DFT-PBEsol predicts that ordered Cu<sub>2</sub>ZnSi<sub>0.5</sub>Ge<sub>0.5</sub>S<sub>4</sub> (space group C2) (uniaxial strain ε = +3% along [010]) has a V/N of 18.0 Å^3/atom.